First-principles data

r2SCAN+rVV10 gives LaCu2 (0001) deposited on GST (0001) (remark: this method failed a lab check: work of separation) a work of separation of 1.62 J/m². r2SCAN+rVV10 predicts that hexagonal cadmium selenide (10-10) deposited on lanthanum phosphide (100) has a work of separation of 0.73 J/m², a shortest interfacial contact distance of 2.59 angstrom and an interface dipole barrier of 1.28 eV. r2SCAN+rVV10 gives Pnma SrV2O6(001) on P-4m2 AlInP2(100) [zincblende (110)] a work of separation of 0.92 J/m², a shortest interfacial contact distance of 1.76 angstrom and an interface dipole barrier of -0.68 eV. r2SCAN+rVV10 gives titanium aluminum carbide 312 (0001) deposited on antimony telluride (0001) (remark: this method failed a lab check: work of separation) a work of separation of 2.02 J/m². r2SCAN+rVV10 gives ErMg (110) deposited on bismuth diselenide (100) (remark: this method failed a lab check: work of separation) a work of separation of 2.52 J/m². r2SCAN+rVV10 predicts that zirconium (0001) deposited on lanthanum gallate (110) (remark: this method failed a lab check: work of separation) has a work of separation of 2.99 J/m². r2SCAN+rVV10 predicts that Pnma Sr2Si(001) on P4/nmm ThOTe(001) has a work of separation of 0.67 J/m², a shortest interfacial contact distance of 3.35 angstrom and an interface dipole barrier of -1.98 eV. r2SCAN+rVV10 predicts that titanium aluminide (110) deposited on thallium bismuth telluride (10-14) (remark: this method failed a lab check: work of separation) has a work of separation of 1.67 J/m².